formula & symmetry & case & method & calculated band gap [eV] & observed \\
\hline
tetragonal Ta2Cu3IrAl2 & P4mm, #99 & - & PBEsol & 0.00 & - \\
hexagonal rubidium monoxide & P63/mmc, #194 & - & PBE0 & 1.58 & - \\
orthorhombic calcium orthostannate & Pbam, #55 & at 3 GPa & RS-DDH & 5.51 & Ca2SnO4 (Pbam) at ambient pressure: band gap 5.05 eV \\
orthorhombic Y2NiP & Amm2, #38 & - & LAK & 0.00 & - \\
rhombohedral HfTiCN & R3m, #160 & at 7.5 GPa & HSE06 & 0.00 & - \\
tetragonal Nb2VAu & P4/mmm, #123 & - & HSE06 & 0.00 & - \\
NaBaAgGeSe4 & I-4 & - & r2SCAN & 1.44 & - \\
tetragonal BaCu2O2 & I41/amd, #141 & shear strain of +1.5% between the [100] and [001] directions & HSE06 & 2.61 & - \\